{"compound": "amorphous mixed oxide of indium, gallium and zinc in the atomic proportions 3:1:1", "system": "O atom (bonded to 4 In; 3.10 Å from the defect) at an O vacancy (charge +2; the missing O was bonded to 3 In and 1 Ga; nearest metals Ga at 2.1 Å, In at 2.5 Å, In at 2.5 Å, In at 2.7 Å and In at 3.3 Å)", "method": "LAK on r2SCAN geometries", "remark": "such values missed their lab check; a learned potential made the glass", "oxygen-17 quadrupolar coupling C_Q [MHz]": 1.72}